Simulation summary

According to r2SCAN with HSE06 band edges, tellurium-site arsenic in arsenopyrite-type RuSbTe [P2₁/c, #14] has a transition level above valence band (0/-1) of 0.01 eV and a transition level below conduction band (0/-1) of 1.06 eV.